{"compound": "unsupported (011) nanosheet comprising 8 cationic layers of m-ZrO2 (P21/c)", "system": "pristine surface, (1×2) cell", "method": "r²SCAN+rVV10", "remark": "not checked against measurements; the k-mesh can miss a band edge", "mean ionization potential (IP) of the top and bottom surfaces [eV]": 6.31, "E_vac − E_CBM averaged over both faces [eV]": 2.11, "theoretical E_gap (counting any surface states) [eV]": 4.19}
{"compound": "a free-standing (001) film of 6 cation layers cut from monoclinic (P21/c) HfO2", "system": "with 4 H2O taken up on each face per 26 Å² cell", "method": "r²SCAN+rVV10", "remark": "not checked against measurements; some molecules are loosely bound and turn easily; sensitive to the arrangement of H; the k-mesh can miss a band edge", "mean ionization potential (IP) of the top and bottom surfaces [eV]": 6.79, "E_vac − E_CBM averaged over both faces [eV]": 2.13, "theoretical E_gap (counting any surface states) [eV]": 4.67}